Compound; Symmetry; measured; Method; Mass density [g/cm3]
orthorhombic titanium(IV) oxide (TiO2); Pmmn; TiO2 (α): density 4.14 g/cm³; r2SCAN+U+rVV10; 4.03